First-principles data

1. Tl₃Cu₃Ta₂S₈ (thallium copper tantalum sulfide) in C2, monoclinic: r²SCAN electronic permittivity by r2SCAN 5.97
2. GdTa₃O₉ (gadolinium tantalum oxide) in P2₁/m, monoclinic: r²SCAN shear modulus 93 GPa, Young's modulus 230 GPa
3. Li₃W₄O₂₄P₅ in Cc, monoclinic: r2SCAN+U (remark: the magnetic order is undecided) largest atomic moment 0.35 μB, magnetisation 0.10 T, lead of parallel spins over the best other order 0.0 meV per magnetic atom
4. Nb₃AsTe₃ in P6₃/m, hexagonal: r²SCAN shear modulus 48 GPa, Young's modulus 117 GPa
5. In2GeSe in I-42d: HSE volume 29.7 Å³/atom
6. lambda-PrBO₃: the study of doping limits (r2SCAN, against HSE06's band edges) p-type doping limit above the valence-band top 0.85 eV
7. CoCu₂LaBa₂O₇ in Pmmm, orthorhombic: r²SCAN bulk modulus 114 GPa
8. AlGaAsP in R3m, rhombohedral: HSE06 with spin-orbit coupling where it matters, at 300 K density-of-states mass of the holes in HSE06 0.56 mₑ